dissociative electron ionisation of an isolated SeO$_2$Br$_2$ molecule giving neutral SeOBr$_2$, O⁺ and 2 outgoing electrons by r2SCAN-D4//ωB97X-D3(BJ) (remark: not checked against measurements) → thermochemical onset at 0 K 16.04 eV
the gas-phase dissociative ionization e⁻ + SiH(NH2)2 → SiH(NH2) + NH2⁺ + 2 e⁻ by B2GP-PLYP-D3(BJ)//ωB97X-D3(BJ) (remark: not checked against measurements) → thermochemical onset at 0 K 13.88 eV
gas-phase dissociative ionization e⁻ + NEt3 → CH3CH2N(CH2)CH2CH3 + CH3⁺ + 2 e⁻, parent molecule: triethylamine by B2GP-PLYP-D3(BJ)//ωB97X-D3(BJ) (remark: this method's mean absolute error is over its lab check's limit) → thermochemical onset at 0 K 13.03 eV
the gas-phase dissociative electron attachment e⁻ + Zr(MeCp)2(OMe) → Zr(MeCp)2⁻ + OCH3 by PBE0-D3(BJ)//ωB97X-D3(BJ) (remark: not checked against measurements) → thermochemical onset at 0 K 4.17 eV
gas-phase dissociative ionization e⁻ + TiCpMe → TiMe + Cp⁺ + 2 e⁻ by r2SCAN-D4//ωB97X-D3(BJ) (remark: not checked against measurements) → thermochemical onset at 0 K 12.30 eV
gas-phase dissociative ionization e⁻ + AsMe2(SMe) → AsMe2⁺ + SMe + 2 e⁻ by ωB97M-V//ωB97X-D3(BJ) (remark: not checked against measurements) → thermochemical onset at 0 K 10.35 eV
the gas-phase dissociative electron attachment e⁻ + InH(OtBu) → In(OtBu)⁻ + H by ωB97M-V//ωB97X-D3(BJ) (remark: not checked against measurements) → thermochemical onset at 0 K 0.78 eV
gas-phase reaction e + Mo(C$_2$H$_4$) → C$_2$H$_4$⁺ + Mo + 2e by PBE0-D3(BJ)//ωB97X-D3(BJ) (remark: not checked against measurements) → thermochemical onset at 0 K 11.09 eV
gas-phase dissociative ionization e⁻ + MoEtCl4 → MoEtCl3 + Cl⁺ + 2 e⁻ by PBE0-D3(BJ)//ωB97X-D3(BJ) (remark: not checked against measurements) → thermochemical onset at 0 K 15.13 eV
electron-impact dissociative attachment of SO$_2$ gas forming SO and O⁻ by r2SCAN-D4//ωB97X-D3(BJ) (remark: not checked against measurements) → thermochemical onset at 0 K 3.93 eV
dissociative ionization of gaseous Sr(OH)$_2$ to Sr(OH)⁺ + OH + 2e⁻ by electron impact by PBE0-D3(BJ)//ωB97X-D3(BJ) (remark: not checked against measurements) → thermochemical onset at 0 K 9.36 eV
gas-phase dissociative ionization e⁻ + InMe3(SMe2) → InMe3 + Me2S⁺ + 2 e⁻ by PBE0-D3(BJ)//ωB97X-D3(BJ) (remark: not checked against measurements) → thermochemical onset at 0 K 9.01 eV
gas-phase dipolar dissociation CH$_2$(SiH$_3$)$_2$ + e⁻ → CH$_2$SiH$_3$⁺ (rearranged) + SiH$_3$⁻ + e⁻, parent molecule: 1,3-disilapropane by ωB97M-V//ωB97X-D3(BJ) (remark: not checked against measurements) → thermochemical onset at 0 K 9.18 eV
electron-impact dissociative attachment of NiOI gas forming NiI and O⁻ by CCSD(T)//ωB97X-D3(BJ) (remark: not checked against measurements) → thermochemical onset at 0 K 1.88 eV
the gas-phase ion-pair formation e⁻ + SiMe(OH)2 → SiMe(OH)⁺ + OH⁻ + e⁻ by B2GP-PLYP-D3(BJ)//ωB97X-D3(BJ) (remark: not checked against measurements) → thermochemical onset at 0 K 10.27 eV
reaction AlCl(NH$_2$)(g) + e⁻ → AlCl⁻(g) + NH$_2$(g) by CCSD(T)//ωB97X-D3(BJ) (remark: not checked against measurements) → thermochemical onset at 0 K 2.32 eV
the gas-phase dissociative electron attachment e⁻ + SiH3(vinyl) → SiH2(vinyl)⁻ + H by ωB97M-V//ωB97X-D3(BJ) (remark: not checked against measurements) → thermochemical onset at 0 K 2.49 eV
the gas-phase dissociative ionization e⁻ + SnMe3(dmae) → SnMe3 + dmae⁺ (rearranged) + 2 e⁻, dmae: 2-dimethylaminoethoxo by r2SCAN-D4//ωB97X-D3(BJ) (remark: not checked against measurements) → thermochemical onset at 0 K 8.40 eV
gas-phase dissociative electron attachment e⁻ + Ti(OMe)3(SMe) → Ti(OMe)2(SMe)⁻ + OCH3 by r2SCAN-D4//ωB97X-D3(BJ) (remark: not checked against measurements) → thermochemical onset at 0 K 3.73 eV
the gas-phase dissociative electron attachment e⁻ + ZrF2Cl2 → ZrFCl2 + F⁻ by r2SCAN-D4//ωB97X-D3(BJ) (remark: not checked against measurements) → thermochemical onset at 0 K 3.30 eV
gas-phase dissociative ionization e⁻ + CuCp2 → CuCp + Cp⁺ + 2 e⁻ by r2SCAN-D4//ωB97X-D3(BJ) (remark: not checked against measurements) → thermochemical onset at 0 K 10.65 eV
electron-induced ion-pair dissociation of gaseous SnH$_2$(AsH$_3$) into AsH$_3$⁺ and SnH$_2$⁻ by ωB97M-V//ωB97X-D3(BJ) (remark: not checked against measurements) → thermochemical onset at 0 K 9.03 eV
gas-phase dissociative electron attachment e⁻ + InMe3(NH3) → InMe2(NH3)⁻ (as loosely held pieces) + CH3 by PBE0-D3(BJ)//ωB97X-D3(BJ) (remark: not checked against measurements) → thermochemical onset at 0 K 1.86 eV
the gas-phase ion-pair formation e⁻ + iPrNH2 → CH3CH(CH2)NH2⁺ (rearranged) + H⁻ + e⁻, parent molecule: isopropylamine by ωB97M-V//ωB97X-D3(BJ) (remark: not checked against measurements) → thermochemical onset at 0 K 8.24 eV